DFT results

compound, symmetry, case, theory, result
Mg2Pd4SnSb, R-3m, 119Sn Mössbauer spectrum, DFT-r2SCAN, δ(Sn) relative to CaSnO₃ or SnO₂ 1.42 mm/s; tin quadrupole splitting Δ 0.07 mm/s; principal component of the electric field gradient at the tin site -0.79 ×10²¹ V/m²; asymmetry parameter of the electric field gradient at Sn 0.00
cubic Cr₄SnSe₈, F-43m, 119Sn Mössbauer spectrum, DFT-r2SCAN, δ(Sn) relative to CaSnO₃ or SnO₂ 1.88 mm/s; tin quadrupole splitting Δ 0.00 mm/s
LaNiRhSnAs, P4/nmm, 119Sn Mössbauer spectrum, DFT-r2SCAN, δ(Sn) relative to CaSnO₃ or SnO₂ 1.70 mm/s; tin quadrupole splitting Δ 0.19 mm/s; principal component of the electric field gradient at the tin site -2.30 ×10²¹ V/m²; asymmetry parameter of the electric field gradient at Sn 0.00
monoclinic Li₄PdSnO₆, C2, 119Sn Mössbauer spectrum, DFT-r2SCAN, δ(Sn) relative to CaSnO₃ or SnO₂ 0.30 mm/s; tin quadrupole splitting Δ -0.29 mm/s; principal component of the electric field gradient at the tin site 3.42 ×10²¹ V/m²; asymmetry parameter of the electric field gradient at Sn 0.32
SrMgSn, Pnma, 119Sn Mössbauer spectrum, DFT-r2SCAN, δ(Sn) relative to CaSnO₃ or SnO₂ 1.78 mm/s; tin quadrupole splitting Δ -0.65 mm/s; principal component of the electric field gradient at the tin site 7.52 ×10²¹ V/m²; asymmetry parameter of the electric field gradient at Sn 0.47
tetragonal Sc₂InSn, P4/mmm, 119Sn Mössbauer spectrum, DFT-r2SCAN, δ(Sn) relative to CaSnO₃ or SnO₂ 1.84 mm/s; tin quadrupole splitting Δ 1.39 mm/s; principal component of the electric field gradient at the tin site -16.7 ×10²¹ V/m²; asymmetry parameter of the electric field gradient at Sn 0.00
KSn2Br5, I4/mcm, 119Sn Mössbauer spectrum, r2SCAN+rVV10, δ(Sn) relative to CaSnO₃ or SnO₂ 3.96 mm/s; tin quadrupole splitting Δ -1.07 mm/s; principal component of the electric field gradient at the tin site 12.1 ×10²¹ V/m²; asymmetry parameter of the electric field gradient at Sn 0.67
Ag2HgSn2Br6, P-1, 119Sn Mössbauer spectrum, r2SCAN+rVV10, δ(Sn) relative to CaSnO₃ or SnO₂ 3.85 mm/s; tin quadrupole splitting Δ 0.79 mm/s; principal component of the electric field gradient at the tin site -9.01 ×10²¹ V/m²; asymmetry parameter of the electric field gradient at Sn 0.57
monoclinic Sr₂Ni₂Sn₂N, C2/m, 119Sn Mössbauer spectrum, DFT-r2SCAN, δ(Sn) relative to CaSnO₃ or SnO₂ 1.99 mm/s; tin quadrupole splitting Δ -1.12 mm/s; principal component of the electric field gradient at the tin site 13.5 ×10²¹ V/m²; asymmetry parameter of the electric field gradient at Sn 0.06
rhombohedral PbSnPoSe, R3m, 119Sn Mössbauer spectrum, r2SCAN+rVV10, δ(Sn) relative to CaSnO₃ or SnO₂ 3.58 mm/s; tin quadrupole splitting Δ 0.05 mm/s; principal component of the electric field gradient at the tin site -0.65 ×10²¹ V/m²; asymmetry parameter of the electric field gradient at Sn 0.00
hexagonal Hf₄SnPN₂, P-6m2, 119Sn Mössbauer spectrum, DFT-r2SCAN, δ(Sn) relative to CaSnO₃ or SnO₂ 1.95 mm/s; tin quadrupole splitting Δ 1.89 mm/s; principal component of the electric field gradient at the tin site -22.8 ×10²¹ V/m²; asymmetry parameter of the electric field gradient at Sn 0.00
InAlSnF6, Cm, 119Sn Mössbauer spectrum, r2SCAN+rVV10, δ(Sn) relative to CaSnO₃ or SnO₂ 3.87 mm/s; tin quadrupole splitting Δ 1.22 mm/s; principal component of the electric field gradient at the tin site -14.7 ×10²¹ V/m²; asymmetry parameter of the electric field gradient at Sn 0.03
orthorhombic LaRh₅Sn₂, Immm, 119Sn Mössbauer spectrum, DFT-r2SCAN, δ(Sn) relative to CaSnO₃ or SnO₂ 1.63 mm/s; tin quadrupole splitting Δ -0.85 mm/s; principal component of the electric field gradient at the tin site 10.2 ×10²¹ V/m²; asymmetry parameter of the electric field gradient at Sn 0.17
trigonal Y₂Pd₆Sn, P-3m1, 119Sn Mössbauer spectrum, DFT-r2SCAN, δ(Sn) relative to CaSnO₃ or SnO₂ 1.58 mm/s; tin quadrupole splitting Δ 1.08 mm/s; principal component of the electric field gradient at the tin site -13.0 ×10²¹ V/m²; asymmetry parameter of the electric field gradient at Sn 0.00
Heusler Co₂TiSn, -, 119Sn Mössbauer spectrum, DFT-r2SCAN, δ(Sn) relative to CaSnO₃ or SnO₂ 1.16 mm/s; tin quadrupole splitting Δ 0.00 mm/s
EuCrAmSnO6, F-43m, 119Sn Mössbauer spectrum, DFT-r2SCAN, δ(Sn) relative to CaSnO₃ or SnO₂ -0.07 mm/s; tin quadrupole splitting Δ 0.08 mm/s; principal component of the electric field gradient at the tin site -0.96 ×10²¹ V/m²; asymmetry parameter of the electric field gradient at Sn 0.00
tetragonal AuSn, I4/mmm, 119Sn Mössbauer spectrum, DFT-r2SCAN, δ(Sn) relative to CaSnO₃ or SnO₂ 2.54 mm/s; tin quadrupole splitting Δ -0.17 mm/s; principal component of the electric field gradient at the tin site 1.88 ×10²¹ V/m²; asymmetry parameter of the electric field gradient at Sn 0.80
monoclinic Cu₂ZrSn₂S₅, C2/m, 119Sn Mössbauer spectrum, DFT-r2SCAN, δ(Sn) relative to CaSnO₃ or SnO₂ 3.82 mm/s; tin quadrupole splitting Δ -0.24 mm/s; principal component of the electric field gradient at the tin site 2.90 ×10²¹ V/m²; asymmetry parameter of the electric field gradient at Sn 0.27
monoclinic Y₆SnSi₂Te₃, C2/m, 119Sn Mössbauer spectrum, r2SCAN+rVV10, δ(Sn) relative to CaSnO₃ or SnO₂ 1.93 mm/s; tin quadrupole splitting Δ -0.32 mm/s; principal component of the electric field gradient at the tin site 3.80 ×10²¹ V/m²; asymmetry parameter of the electric field gradient at Sn 0.34
trigonal Cs₃Hg₂SnBr₉, P-3m1, 119Sn Mössbauer spectrum, r2SCAN+rVV10, δ(Sn) relative to CaSnO₃ or SnO₂ 3.59 mm/s; tin quadrupole splitting Δ -0.04 mm/s
monoclinic ordered Li₂Sn₀.₅Ge₀.₅O₃, C2, 119Sn Mössbauer spectrum, DFT-r2SCAN, δ(Sn) relative to CaSnO₃ or SnO₂ 0.19 mm/s; tin quadrupole splitting Δ -0.36 mm/s; principal component of the electric field gradient at the tin site 4.35 ×10²¹ V/m²; asymmetry parameter of the electric field gradient at Sn 0.16
trigonal Tl₂SnAs₂Se₆, P-3, 119Sn Mössbauer spectrum, r2SCAN+rVV10, δ(Sn) relative to CaSnO₃ or SnO₂ 1.55 mm/s; tin quadrupole splitting Δ 0.11 mm/s; principal component of the electric field gradient at the tin site -1.29 ×10²¹ V/m²; asymmetry parameter of the electric field gradient at Sn 0.00
Mg2HfSnN4, P2/m, 119Sn Mössbauer spectrum, DFT-r2SCAN, δ(Sn) relative to CaSnO₃ or SnO₂ 0.54 mm/s; tin quadrupole splitting Δ -0.29 mm/s; principal component of the electric field gradient at the tin site 3.33 ×10²¹ V/m²; asymmetry parameter of the electric field gradient at Sn 0.46
hexagonal YScZn₂Sn₂, P6₃/mmc, 119Sn Mössbauer spectrum, DFT-r2SCAN, δ(Sn) relative to CaSnO₃ or SnO₂ 1.71 mm/s; tin quadrupole splitting Δ 0.22 mm/s; principal component of the electric field gradient at the tin site -2.66 ×10²¹ V/m²; asymmetry parameter of the electric field gradient at Sn 0.00